Calculated properties

Formula; Symmetry; Functional; Volume [Å³ per atom]
monoclinic La₂AlGa; Pm; MACE-MPA-0 (machine-learned potential); 28.6